1. O4Ra3Sr (space group Cmmm, orthorhombic): DFT (PBEsol) lowest zone-center optical phonon frequency (negative if imaginary) -98.89 1/cm, mean clamped-ion dielectric constant 4.318, zero-frequency electronic refractive index (directional average) 2.078
2. CrRh2Sn (space group I4/mmm, tetragonal), uniaxial strain ε = +1% along [110]: rev-vdW-DF2+SOC magnetization M 0.00 μB/atom
3. Hf5TiS6 (space group P-62m), -1% biaxial strain in the (0001) plane: PET-OMAD-S (machine-learned potential) atomic volume 16.1 A^3/atom
4. As2CuGa3Se2 (space group P-4m2, tetragonal): HSE06 hybrid DFT E_form -0.54 eV atom⁻¹
5. LiNaS4V2 (space group P-3m1, trigonal): DFT (PBEsol) lowest zone-center optical phonon frequency (negative if imaginary) 67.62 1/cm
6. Ga2AlAs3 (space group P3m1), +1.2% biaxial strain in the (0001) plane: r2SCAN meta-GGA lowest zone-center optical phonon frequency (negative if imaginary) 40.73 1/cm
7. Hg4ZnS5 (space group I-4m2): HSE06 hybrid DFT atomic volume 24.7 A^3/atom
8. Ga4N2PSb (space group Pm, monoclinic): r²SCAN+SOC atomic volume 16.7 A^3/atom
9. GaP4Tl3 (space group Pm, monoclinic): SevenNet-0 (machine-learned potential) atomic volume 27.0 A^3/atom
10. In2NZr2 (space group R-3m, rhombohedral): HSE06 hybrid DFT N(E) within ~0.2 eV of E_F 0.368 states/eV per atom
11. GaMnO3 (space group P6_3/mmc, hexagonal): optB86b-vdW atomic volume 10.5 A^3/atom
12. Cd3MgS3Te (space group P3m1, trigonal): HISS atomic volume 26.6 A^3/atom